Calculated properties

1. PdCo3La8 in R-3m: WC density of states within about 0.4 eV of the Fermi level 1.014 states/eV per atom
2. CrCuAl2 in P4/mmm: PBEsol+SOC density of states within about 0.4 eV of the Fermi level 0.568 states/eV per atom, largest spin moment on one atom 1.786 μB, largest orbital moment on one atom, in size 0.007 μB
3. SnAlV6 in Pm-3, Ge(Al), 1 of 4 replaced: DFT-r2SCAN spin polarisation near the Fermi level -23.17 %, net spin moment of the cell 9.346 μB, largest spin moment on one atom 0.336 μB
4. ordered In0.25Al0.75P in R3m, neutral V(P) (site 1 of 4), 32-atom simulation cell, with respect to the elemental phases: PET-OMat-S (machine-learned potential) defect formation energy 1.95 eV
5. CuRhF6 in P-31c, O substituting for F, 2.78% O: DFT-PBEsol net spin moment of the cell 13 μB, largest spin moment on one atom 0.789 μB
6. Cd3ZnTe4 in Pmc21, (110) surface, 8.6 Å film: DFT-r2SCAN surface energy 0.35 J/m2
7. AgZr4Hf in P4/mmm: r2SCAN+rVV10 density of states within about 0.2 eV of the Fermi level 1.042 states/eV per atom
8. Al3NiRhPt in I4/mmm: DFT-r2SCAN bulk modulus 199 GPa
9. AuPd in C2/m, neutral Au(Pd), 36 atoms/cell: r2SCAN+SOC (remark: doubtful: the average over energy may be far from the value at the Fermi level itself, and can even change the other way) density of states within about 0.4 eV of the Fermi level 0.739 states/eV per atom
10. WTi3Ge4Si4 in P2: DFT-r2SCAN density of states within about 0.4 eV of the Fermi level 0.359 states/eV per atom
11. Gd2Si2O7 (gadolinium pyrosilicate) in C2/m, In(Si), 1 of 6 replaced: PBE0 net spin moment of the cell 41 μB, largest spin moment on one atom 6.915 μB
12. Nb2CoPt in P4/mmm: TM density of states within about 0.4 eV of the Fermi level 0.804 states/eV per atom
13. Hg3BeS4 in I-42m, (100) facet, d_slab = 8.4 Å: DFT-HSE06 theoretical band gap 1.81 eV
14. MoV2HfO6 in R3, Ta(V) (site 1 of 2), 1 of 8 replaced: DFT-PBEsol (remark: doubtful: it relaxed to a cell whose proportions differ from the given one's by over 8%) net spin moment of the cell 7.849 μB, largest spin moment on one atom 1.829 μB
15. TaB2 in I41/amd: AM05 density of states within about 0.2 eV of the Fermi level 0.299 states/eV per atom
16. Mg2Cu4SiGeSe7S in Pm: SCAN (remark: doubtful: it includes the strain energy of another functional's geometry) energy of formation -0.60 eV/atom
17. Cu2YMg in Fm-3m, (110) facet, d_slab = 11.6 Å: DFT-r2SCAN work function 3.22 eV
18. MgCd4S3Se2 in R3m: DFT-PBEsol hole mass (harmonic mean over directions) 0.292 m_e, shear modulus (Hill average) 16.66 GPa, Young's modulus (Hill average) 45.47 GPa, elastic constant C11 83.66 GPa, elastic constant C12 44.76 GPa
19. PbSe2 (lead diselenide) in I4/mcm, (100) facet, d_slab = 6.4 Å: WC work function 4.94 eV
20. AlCuCoIr, thin (110)-oriented layer, ≈8 Å thick, Al → Ga substitution at the outermost Al sites: DFT (LDA) net moment 0.35 μB/atom
21. LaRhSb2 in P4/nmm, (100) surface, 13.1 Å film: rev-vdW-DF2 work function 3.85 eV
22. V3Mo5N8 in P-3m1, As substituting for N (next to 3 Mo and 3 V), 1 in 16: DFT-r2SCAN lattice constant a 5.738 Å, lattice constant c 5.558 Å, mean distance from the doped site to its 6 nearest neighbours 2.379 Å, change in volume per atom 4.702 %
23. Ni2Ir in I4/mmm, (001) facet, d_slab = 5.1 Å: HSE12 work function 4.86 eV
24. Cr8Mo in I4/mmm, (101) facet, d_slab = 5.4 Å: v2-sregTM density of states within about 0.2 eV of the Fermi level 1.360 states/eV per atom
25. RhAsTe in P213, (001) surface, 9.2 Å film: DFT (LDA) (remark: doubtful: it includes the strain energy of another functional's geometry) surface energy 1.13 J/m2
26. GaCuGe in F-43m, (110) facet, d_slab = 4.1 Å: DFT (LDA) (remark: doubtful) density of states within about 0.2 eV of the Fermi level 0.457 states/eV per atom
27. Ga2AgSc2 in P4/mbm, (100) facet, d_slab = 13.4 Å: DFT (LDA) work function 3.88 eV
28. Ta2CaSrN2O4 in Pm: DFT-PBEsol (remark: doubtful: the cell and its end members may not have kept one structure) energy of mixing from SrTaNO2 and CaTaNO2 in the Pmc21 structure 7.457 meV/atom
29. gamma-manganese dioxide in C2/m, (001) facet, d_slab = 19.6 Å: MS0 (remark: not the ground state) ionization energy 7.48 eV
30. Tl3NaBr4 in Cmmm, neutral V(Tl) (site 2 of 2), 32 atoms/cell: DFT-r2SCAN mean outward shift of the defect site's first shell of neighbours 0.024 Å, largest shift of a host atom 0.193 Å
31. ordered SrS0.2Se0.8 in I4/mmm, neutral V(Se) (site 2 of 2), 30 atoms/cell: DFT-r2SCAN net spin moment of the cell 0.000 μB, largest spin moment on one atom 0.000 μB
32. La4O in R-3m, Y(La) (12-fold site), 1 of 28 replaced: DFT-HSE06 density of states within about 0.4 eV of the Fermi level 0.890 states/eV per atom